Calculated properties

We ran r2SCAN on Ta$_{5}$RhPt$_{4}$ (#123) and found that its shear modulus G is 118 GPa, its Young's modulus is 308 GPa, its Poisson ratio is 0.31, its mass per unit volume is 18.5 g/cm^3, its bulk modulus is 264 GPa and its universal anisotropy index A^U is 1.5.
We ran r2SCAN on Ca$_{2}$ZrTiSi$_{2}$O$_{10}$ (#2) and found that its shear modulus G is 71.5 GPa, its Young's modulus is 180 GPa, its Poisson ratio is 0.26, its mass per unit volume is 3.73 g/cm^3, its bulk modulus is 119 GPa and its universal anisotropy index A^U is 0.97.
When DyCoSi (#62) is calculated with r2SCAN, the shear modulus G is 62.0 GPa, the Young's modulus is 153 GPa, the Poisson ratio is 0.23, the mass per unit volume is 8.37 g/cm^3, the bulk modulus is 91.6 GPa and the universal anisotropy index A^U is 1.5.
When TiRhPdIn (#119) is calculated with r2SCAN, the shear modulus G is 54.7 GPa, the Young's modulus is 149 GPa, the Poisson ratio is 0.36, the mass per unit volume is 9.76 g/cm^3, the bulk modulus is 176 GPa and the universal anisotropy index A^U is 3.3.
When ordered Hg$_{0.5}$Cd$_{0.5}$Se (#8) is calculated with r2SCAN+rVV10, the shear modulus G is 13.0 GPa, the Young's modulus is 36.0 GPa, the Poisson ratio is 0.39, the mass per unit volume is 6.81 g/cm^3, the bulk modulus is 53.3 GPa and the universal anisotropy index A^U is 0.31.
When MnCo$_{5}$Ga$_{4}$ (#123) is calculated with r2SCAN, the shear modulus G is 92.0 GPa, the Young's modulus is 235 GPa, the Poisson ratio is 0.28, the mass per unit volume is 8.92 g/cm^3, the bulk modulus is 176 GPa and the universal anisotropy index A^U is 0.97.
We ran r2SCAN on MgRhIn5 (P4/mmm) and found that its shear modulus G is 8.9 GPa, its Young's modulus is 25.6 GPa, its Poisson ratio is 0.43, its mass per unit volume is 7.39 g/cm^3, its bulk modulus is 63.4 GPa and its universal anisotropy index A^U is 6.2.
When HfMnRuRh (#216) is calculated with r2SCAN, the shear modulus G is 87.7 GPa, the Young's modulus is 228 GPa, the Poisson ratio is 0.30, the mass per unit volume is 11.7 g/cm^3, the bulk modulus is 191 GPa and the universal anisotropy index A^U is 0.05.
We ran r2SCAN+rVV10 on Ba$_{2}$Mg$_{2}$Bi$_{3}$ (#12) and found that its shear modulus G is 21.8 GPa, its Young's modulus is 53.9 GPa, its Poisson ratio is 0.24, its mass per unit volume is 6.30 g/cm^3, its bulk modulus is 33.9 GPa and its universal anisotropy index A^U is 0.29.
We ran r2SCAN on Sr$_{2}$Cu$_{3}$AuGe$_{4}$ (#115) and found that its shear modulus G is 36.0 GPa, its Young's modulus is 93.9 GPa, its Poisson ratio is 0.30, its mass per unit volume is 7.41 g/cm^3, its bulk modulus is 79.8 GPa and its universal anisotropy index A^U is 0.15.
We ran r2SCAN on Pd$_{8}$AlSi$_{2}$ (#12) and found that its shear modulus G is 39.6 GPa, its Young's modulus is 110 GPa, its Poisson ratio is 0.39, its mass per unit volume is 9.72 g/cm^3, its bulk modulus is 167 GPa and its universal anisotropy index A^U is 1.2.
We ran r2SCAN on Cu$_{6}$MnWSe$_{8}$ (#115) and found that its shear modulus G is 20.9 GPa, its Young's modulus is 52.9 GPa, its Poisson ratio is 0.26, its mass per unit volume is 5.96 g/cm^3, its bulk modulus is 37.2 GPa and its universal anisotropy index A^U is 0.04.
We ran r2SCAN on Ca$_{3}$AgIn$_{12}$ (#123) and found that its shear modulus G is 18.1 GPa, its Young's modulus is 47.7 GPa, its Poisson ratio is 0.32, its mass per unit volume is 6.63 g/cm^3, its bulk modulus is 43.3 GPa and its universal anisotropy index A^U is 0.06.
When Rb$_{2}$MoO$_{3}$(SeO$_{3}$) (#62) is calculated with r2SCAN, the shear modulus G is 16.5 GPa, the Young's modulus is 40.9 GPa, the Poisson ratio is 0.24, the mass per unit volume is 4.20 g/cm^3, the bulk modulus is 26.2 GPa and the universal anisotropy index A^U is 0.38.
When La$_{3}$Pd$_{12}$Al (#123) is calculated with r2SCAN, the shear modulus G is 43.5 GPa, the Young's modulus is 117 GPa, the Poisson ratio is 0.35, the mass per unit volume is 10.2 g/cm^3, the bulk modulus is 128 GPa and the universal anisotropy index A^U is 0.13.
When Ti$_{2}$PdPtGa$_{2}$ (#187) is calculated with r2SCAN, the shear modulus G is 61.0 GPa, the Young's modulus is 162 GPa, the Poisson ratio is 0.33, the mass per unit volume is 9.74 g/cm^3, the bulk modulus is 154 GPa and the universal anisotropy index A^U is 0.63.
We ran r2SCAN on La4Y3In4 (Immm) and found that its shear modulus G is 24.5 GPa, its Young's modulus is 62.9 GPa, its Poisson ratio is 0.28, its mass per unit volume is 6.17 g/cm^3, its bulk modulus is 47.4 GPa and its universal anisotropy index A^U is 0.31.
When SrCaAgAu (Amm2) is calculated with r2SCAN, the shear modulus G is 17.7 GPa, the Young's modulus is 46.2 GPa, the Poisson ratio is 0.31, the mass per unit volume is 6.37 g/cm^3, the bulk modulus is 39.8 GPa and the universal anisotropy index A^U is 0.25.
As measured, Co3(AsO4)2 (P21/c) has a density of 5.2 g/cm³ (single crystal, X-ray density, X-ray diffraction). We ran r2SCAN+U on Co3(AsO4)2 (P21/c) and found that its shear modulus G is 44.9 GPa, its Young's modulus is 118 GPa, its Poisson ratio is 0.31, its mass per unit volume is 4.89 g/cm^3, its bulk modulus is 103 GPa and its universal anisotropy index A^U is 0.31.
We ran r2SCAN on Hf$_{2}$Ag$_{3}$ (#129) and found that its shear modulus G is 51.9 GPa, its Young's modulus is 137 GPa, its Poisson ratio is 0.32, its mass per unit volume is 12 g/cm^3, its bulk modulus is 130 GPa and its universal anisotropy index A^U is 2.3.
In the lab, MnSO3 (phase not stated) shows a density of 4 g/cm³ (298 K). When MnSO3 (R-3) is calculated with r2SCAN+U, the shear modulus G is 27.1 GPa, the Young's modulus is 71.8 GPa, the Poisson ratio is 0.32, the mass per unit volume is 3.46 g/cm^3, the bulk modulus is 68.1 GPa and the universal anisotropy index A^U is 0.91.
When NiRh$_{4}$ZnGa$_{2}$ (#123) is calculated with r2SCAN, the shear modulus G is 96.3 GPa, the Young's modulus is 251 GPa, the Poisson ratio is 0.31, the mass per unit volume is 10.6 g/cm^3, the bulk modulus is 215 GPa and the universal anisotropy index A^U is 0.32.
We ran r2SCAN on Sc$_{2}$ZrRu$_{3}$ (#164) and found that its shear modulus G is 74.0 GPa, its Young's modulus is 194 GPa, its Poisson ratio is 0.31, its mass per unit volume is 8.09 g/cm^3, its bulk modulus is 168 GPa and its universal anisotropy index A^U is 0.46.
When Ag2CuGaS4 (I-4) is calculated with r2SCAN, the shear modulus G is 13.3 GPa, the Young's modulus is 37.5 GPa, the Poisson ratio is 0.41, the mass per unit volume is 4.81 g/cm^3, the bulk modulus is 72.1 GPa and the universal anisotropy index A^U is 2.2.
We ran r2SCAN+rVV10 on CaBi2 (Cmcm) and found that its shear modulus G is 19.7 GPa, its Young's modulus is 51.3 GPa, its Poisson ratio is 0.30, its mass per unit volume is 8.30 g/cm^3, its bulk modulus is 41.5 GPa and its universal anisotropy index A^U is 0.69.
We ran r2SCAN on K$_{3}$O(NO$_{2}$) (#108) and found that its shear modulus G is 12.7 GPa, its Young's modulus is 32.6 GPa, its Poisson ratio is 0.28, its mass per unit volume is 2.24 g/cm^3, its bulk modulus is 24.5 GPa and its universal anisotropy index A^U is 0.51.
We ran r2SCAN on VFe11Si4 (R-3m) and found that its shear modulus G is 83.1 GPa, its Young's modulus is 214 GPa, its Poisson ratio is 0.29, its mass per unit volume is 7.28 g/cm^3, its bulk modulus is 170 GPa and its universal anisotropy index A^U is 2.8.
When LiBrO$_{4}$·3H$_{2}$O (#186) is calculated with r2SCAN+rVV10, the shear modulus G is 15.7 GPa, the Young's modulus is 39.5 GPa, the Poisson ratio is 0.26, the mass per unit volume is 2.48 g/cm^3, the bulk modulus is 25.4 GPa and the universal anisotropy index A^U is 0.52.
When Hf4InC2Se (P-6m2) is calculated with r2SCAN, the shear modulus G is 111 GPa, the Young's modulus is 268 GPa, the Poisson ratio is 0.20, the mass per unit volume is 11.6 g/cm^3, the bulk modulus is 151 GPa and the universal anisotropy index A^U is 0.01.
We ran r2SCAN on LaScSi (#139) and found that its shear modulus G is 43.1 GPa, its Young's modulus is 106 GPa, its Poisson ratio is 0.23, its mass per unit volume is 4.56 g/cm^3, its bulk modulus is 65.0 GPa and its universal anisotropy index A^U is 0.24.
We ran r2SCAN on La$_{8}$CoSn$_{2}$ (#12) and found that its shear modulus G is 17.6 GPa, its Young's modulus is 46.3 GPa, its Poisson ratio is 0.32, its mass per unit volume is 6.85 g/cm^3, its bulk modulus is 42.1 GPa and its universal anisotropy index A^U is 0.54.
We ran r2SCAN on Sr$_{5}$Ga$_{2}$ (#15) and found that its shear modulus G is 9.6 GPa, its Young's modulus is 24.7 GPa, its Poisson ratio is 0.29, its mass per unit volume is 3.38 g/cm^3, its bulk modulus is 19.4 GPa and its universal anisotropy index A^U is 0.48.